r2SCAN meta-GGA gives orthorhombic WTeO₆ [Cmmm] (-0.8% biaxial strain in the (100) plane) (remark: doubtful) a hole mass (harmonic mean over directions) of 1.645 m_e. MS1 gives monoclinic K₂CdCl₄ [C2/m] (remark: doubtful) a hole mass (harmonic mean over directions) of 1.639 m_e. rSCAN predicts that HP3-silicon disulfide (at 3 GPa) has a hole mass (harmonic mean over directions) of 0.990 m_e. PBEsol+U gives orthorhombic Ti₂N₂O [Cmc2₁] a hole mass (harmonic mean over directions) of 2.148 m_e. GGA-PBEsol gives P4Ta2O11 [P-1] a hole mass (harmonic mean over directions) of 3.163 m_e. HSE06 hybrid DFT predicts that a 2D form of GdI₃ (gadolinium iodide) has a hole mass (harmonic mean over directions) of 0.641 m_e and a largest spin moment on one atom of 7.040 μB. As measured, Mg2GeO4 (Fd-3m) has a shear modulus of 110 GPa (spinel, single crystal, 298 K), a C11 of 300 GPa (spinel, single crystal, 298 K) and a C12 of 118 GPa (spinel, single crystal, 298 K). r2SCAN meta-GGA gives γ-magnesium orthogermanate a hole mass (harmonic mean over directions) of 0.953 m_e, a shear modulus (Hill average) of 109.8 GPa, a Young's modulus (Hill average) of 274.3 GPa, an elastic constant C11 of 302.2 GPa and an elastic constant C12 of 122.0 GPa. r2SCAN meta-GGA predicts that monoclinic ScO₂ (scandium dioxide) [C2/m] (+2.4% biaxial strain in the (001) plane) has a hole mass (harmonic mean over directions) of 1.629 m_e and a mean in-plane stress, positive in tension of 6.649 GPa. SCAN+rVV10 gives Hg2Mg3S4Se [R3m] (+3% shear strain between [11-20] and [0001]) a hole mass (harmonic mean over directions) of 0.322 m_e. GGA-PBEsol gives rhombohedral RbPbCl₃ (rubidium lead trichloride) [R3̄c] a hole mass (harmonic mean over directions) of 0.293 m_e. rVV10 gives monoclinic C₆Cl₄S₄ [P2₁/c] (remark: doubtful) a hole mass (harmonic mean over directions) of 2.820 m_e. r2SCAN meta-GGA predicts that tetragonal HfTiN₂O [I4mm] (remark: doubtful) has a hole mass (harmonic mean over directions) of 0.554 m_e. OFR2 predicts that tetragonal SbOBr (antimony oxybromide) [P4/nmm] has a hole mass (harmonic mean over directions) of 0.806 m_e. r2SCAN+D3(BJ) predicts that monoclinic C₆H₆BrN [P2₁/m] (remark: doubtful) has a hole mass (harmonic mean over directions) of 5.312 m_e. r2SCAN meta-GGA gives monoclinic C₆HBr₂N₃O₆ [C2] (at 1.5 GPa) (remark: doubtful) a hole mass (harmonic mean over directions) of 3.099 m_e. rVV10 predicts that triclinic C₆Br₈O₄ [P1̄] (at 3 GPa) (remark: doubtful) has a hole mass (harmonic mean over directions) of 2.503 m_e.